Calculated properties

Q: What does r2SCAN+rVV10 give for one Nb atom on free-standing monolayer 1H-MoSe2 with two neighbouring empty Se columns (where it lands) (remark: this method missed its lab check)?
A: The atom-to-midplane distance of the sheet is 1.76 angstrom.

Task: estimate the rev-vdW-DF2 result for Li adatom on free-standing 1L 1H-TaS2 with one V_Ta point defect (at the site of strongest binding).
Answer: atom-to-midplane distance of the sheet 0.00 angstrom, net Bader charge of Li 0.87 e, Li magnetic moment (Hirshfeld) 0.00 μB, net magnetic moment (spin) 0 μB, nearest-neighbor Li–S distance 2.60 angstrom and nearest-neighbor Li–Ta distance 3.25 angstrom

Q: What does r2SCAN+rVV10 give for one In atom on free-standing pristine hexagonal bilayer SiO2 (where it lands) (remark: this method missed its lab check)?
A: The atom-to-midplane distance of the sheet is 4.70 angstrom.

Q: What does r2SCAN+rVV10 give for V/1H-WSe2 free-standing monolayer with one Se2 double vacancy, both Se atoms of a column removed (one V atom) (at the relaxed adatom position) (remark: this method missed its lab check)?
A: The atom-to-midplane distance of the sheet is 1.87 angstrom.